Compound	System	Functional	Remark	Lower bound on the wavenumber of the unstable (imaginary) mode at the TS [cm-1]
(10-10) face of α-quartz SiO2 carrying 7.6 vicinal silanol groups per nm²	etch step (*O)2SiF2 + HF(g) → (*O)SiF3 + *OH (HF breaking the Si-O back bond, with a neighbouring group of the surface as the proton's relay; once the site has reacted with 1 HF), 1.31 nm² surface cell	r2SCAN+rVV10	-	348
Si0.5Ge0.5(100)-(2×1), with one H on each dimer atom	etch step (*Ge)GeH3 + *Ge-H → *Ge + *Ge + GeH4(g) (GeH4 leaving, with a neighbour's H; once the site has reacted with 2 H2), 1.22 nm² cell	r2SCAN+rVV10	one random arrangement of the alloy; so low a frequency is only rough	187